Simulation summary

formula & case & method & remark & energy relative to the polar phase [meV per 4-atom cell] \\
\hline
an SnS-type monolayer of SnTe & in a form that is relaxed from a start with the two planes slid opposite ways, and the metals close together between the chalcogens, on the polar form's lattice & DFT-PBEsol & not checked against measurements; it has no polar well & 251.10 \\